orthorhombic CsAuMgTe2 in Cmme was studied in DFT (r2SCAN), where its volume equals 36 Å³ per atom.